| Compound | Symmetry | Theory | Net magnetic moment [μB per atom] | observed |
|---|---|---|---|---|
| CsLiHg2S3 | P222_1 | r2SCAN | 0.0 | - |
| Mg5Ni3Mn2O9 | P4/mmm | r2SCAN | 0.0 | - |
| Ra2MnCl6 | R-3 | r2SCAN+U | 0.0 | - |
| Co6H | R-3m | r2SCAN | 1.5 | - |
| ScTa2C3 | I4/mmm | PBEsol | 0.0 | - |
| BaNi5Ga3 | Cmcm | r2SCAN | 0.0 | - |
| LaRhSn | Pnma | r2SCAN | 0.0 | - |
| In(OH)3 (indium hydroxide) | R3c | r2SCAN+rVV10 | 0.0 | - |
| BiMg2O2(AsO4) | Cmcm | r2SCAN | 0.0 | - |
| LiOsO4 | P-1 | r2SCAN | 0.0 | - |
| NaHfIrSn | F-43m | r2SCAN | 0.0 | - |
| BeCr2TiO6 | R3 | r2SCAN+U | 0.0 | - |
| AuBF4 | Ccc2 | r2SCAN | 0.0 | - |
| hollandite KCr4O8 | - | r2SCAN+rVV10 | 0.7 | saturation moment per atom = 0.68 μB |
| LiMnCrF6 | P-31c | r2SCAN | 0.2 | LiMnCrF6 (phase not stated): saturation moment per atom = 0.456 μB (4.2 K) |
| RbRa2Ta3O10 | Amm2 | r2SCANh | 0.0 | - |